Computed values

| Compound | Space group | System | Functional | Remark | Highest Γ-point phonon frequency [cm-1] |
|---|---|---|---|---|---|
| SnMo₂S₅Se | Cm, No. 8 | -3% (001) biaxial strain, out-of-plane dimension fixed | rVV10 | without LO-TO splitting | 436 |
| L12 Pt₃Sn | - | - | DFT-r2SCAN | without LO-TO splitting | 171 |
| HgTlAlSeTe3 | P1 | - | DFT-PBEsol | without LO-TO splitting | 337 |
| ordered BeTe₀.₇₅Se₀.₂₅ | Amm2, No. 38 | +2% biaxial strain parallel to (010) | PET-MAD-S 1.6+D3(BJ) (machine-learned potential) | without LO-TO splitting | 510 |
| Bi4As2Se3 | P-3m1 | - | rVV10 | without LO-TO splitting | 163 |
| LiSr₂O₆I | R-3, No. 148 | - | DFT-PBEsol | without LO-TO splitting | 715 |
| V₃N | P6₃22, No. 182 | cell parameters taken from Co₃N | DFT-r2SCAN | without LO-TO splitting | 850 |
| TiMoPd | P4/nmm, No. 129 | cell parameters taken from VMoPd | DFT-r2SCAN | without LO-TO splitting | 308 |
| AgTlS | P4/nmm, No. 129 | - | vdW-DF2 | without LO-TO splitting | 189 |
| SrPtSn₂Si | I4mm, No. 107 | - | DFT-PBEsol | without LO-TO splitting | 363 |
| AgZnVO4 | I-4 | - | DFT-r2SCAN | without LO-TO splitting | 851 |
| InAlGa₂TeSe₃ | Cm, No. 8 | +1.6% biaxial strain parallel to (100) | rVV10 | without LO-TO splitting | 344 |